Calculated properties

- Zr2N2O [C2/m, no. 12]: MACE-MPA-0 (machine-learned potential) ΔE_f -2.1 eV per atom
- MnNiCu [I4mm, no. 107]: DFT-r2SCAN ΔE_f -0.1 eV per atom
- AgNaSn2Cl6 [R3, no. 146]: WC ΔE_f -1.3 eV per atom
- NaAg2ScCl6 [R3, no. 146]: PET-OMat-S (machine-learned potential) ΔE_f -1.5 eV per atom
- Ba4Tl3InBi3As [Cm, no. 8]: DFT (LDA) (remark: doubtful: it includes the strain energy of another functional's geometry) ΔE_f -0.7 eV per atom
- NiCo2In3 [P4/mmm, no. 123]: rVV10 ΔE_f 0.1 eV per atom
- BaTiS3 [R-3c]: DFT-PBEsol ΔE_f -1.7 eV per atom
- TiCuIn [P63/mmc]: DFT-r2SCAN ΔE_f -0.1 eV per atom
- AlNb2W3 [P4/mmm, no. 123]: PET-MAD-S 1.6 (machine-learned potential) ΔE_f 0.0 eV per atom
- CsTlO2 [R3m, no. 160]: DFT-PBEsol ΔE_f -1.0 eV per atom
- KMg4As3 [P4/mmm, no. 123]: DFT-PBEsol ΔE_f -0.6 eV per atom
- CdTaN2 [P4/mmm, no. 123]: rMS-RPBEl ΔE_f 0.2 eV per atom
- Cr4N [Cmmm, no. 65]: MACE-MPA-0 (machine-learned potential) ΔE_f -0.2 eV per atom
- CaAg2GeSi [I4mm, no. 107]: MACE-MPA-0 (machine-learned potential) ΔE_f -0.3 eV per atom
- lithium aluminum disulfide [I-42d, no. 122]: DFT (LDA) ΔE_f -1.4 eV per atom
- BaLaPt2Bi2 [P-3m1, no. 164]: DFT-HSE06 ΔE_f -1.0 eV per atom
- ZrHfAg [P4/nmm, no. 129]: MS2 ΔE_f 0.0 eV per atom
- Mn3Si4 [I4/mmm, no. 139]: DFT-r2SCAN ΔE_f -0.2 eV per atom
- MgGeS3 [R-3, no. 148]: DFT-HSE06 ΔE_f -0.7 eV per atom
- Hf2CuC [P63/mmc, no. 194]: AM05 ΔE_f -0.4 eV per atom
- CsPbIrH6 [P3m1, no. 156]: PET-OMAD-S (machine-learned potential) ΔE_f -0.2 eV per atom
- Sc2GeSe4 [R-3m]: SOGGA11 (remark: doubtful: it includes the strain energy of another functional's geometry) ΔE_f -0.6 eV per atom
- Mg2ScWS3O3 [P1, no. 1]: DFT-PBEsol ΔE_f -1.8 eV per atom
- Rh3Cu2In [P4/mmm]: MS-PBEl (remark: doubtful: it includes the strain energy of another functional's geometry) ΔE_f 0.0 eV per atom